With HSE06 defect energies in mass action, we obtain for 4H-SiC, doped with 10^19.9 cm⁻³ Al, grown at 2000 °C with anion share 1 a log₁₀ of the free-hole density n_h in cm⁻³ of 18.78, a log10 of the compensating charge density in cm⁻³ of 16.55 and a supersaturation of the dopant of -0.148 eV.

Calculations on WS2:Nb ([Nb] = 10^20.66 cm⁻³, growth temperature 650 °C, anion share 0.3) with VASP (PBEsol with hybrid band edges) yield a log₁₀ of the free-hole density n_h in cm⁻³ of 20.66 and a log10 of the solid solubility limit in atoms/cm³ of 19.88.

With VASP (PBEsol with hybrid band edges), we obtain for ZnTe, doped with 10^18.8 cm⁻³ P, grown at 1000 °C with anion share 0.3 a log₁₀ of the free-hole density n_h in cm⁻³ of 18.80 and a log10 of the compensating charge density in cm⁻³ of 16.83.

Calculations on 650 °C-grown Si with 10^20/cm³ Ga doping with our DFT code (r²SCAN) yield a log₁₀ of the free-hole density n_h in cm⁻³ of 20.00, a log10 of the solid solubility limit in atoms/cm³ of 19.54 and a supersaturation of the dopant of 0.178 eV.

Calculations on SnSe:Na ([Na] = 10^18.65 cm⁻³, growth temperature 430 °C, anion share 1) with HSE (33% exact exchange) defect energies in mass action yield a log₁₀ of the free-hole density n_h in cm⁻³ of 18.87, a log10 of the compensating charge density in cm⁻³ of 13.64, a log10 of the solid solubility limit in atoms/cm³ of 19.36 and a supersaturation of the dopant of -0.167 eV.